We ran r²SCAN on Zn₃Mg₂SSe₄(112̄0) surface [R3m, No. 160] (8.0 Å thick film) and found that its electron affinity (EA) is 3.35 eV.
When SnO₂(001) surface [Fd3̄m, No. 227] (4.5 Å thick film) is calculated with r²SCAN, the electron affinity (EA) is 4.82 eV. In the lab, SnO2 (P42/mnm) shows an electron affinity of 4.8 eV.
When Cs₂NH₅(010) surface [Cm, No. 8] (6.6 Å thick film) is calculated with HSE06, the electron affinity (EA) is 0.67 eV.
When an ultrathin sheet of SnSSe [P2/m, No. 10] (thickness of 2 layers) is calculated with HSE06+D3, the electron affinity (EA) is 4.99 eV.
When a sheet of Ag2WSe4 [I-42m] (1 layer) is calculated with rVV10, the electron affinity (EA) is 4.11 eV.
We ran HSE06 on the (010) surface of TlGeI3 [Pnma] (8.6 Å film) and found that its electron affinity (EA) is 3.06 eV.
We ran HSE06 on NiBa₂B₂O₆(100) surface [C2/m, No. 12] (12.3 Å thick film) and found that its electron affinity (EA) is 0.91 eV.
When LuFrSe₂(112̄0) surface [R3̄m, No. 166] (10.3 Å thick film) is calculated with mBEEF, the electron affinity (EA) is 1.97 eV.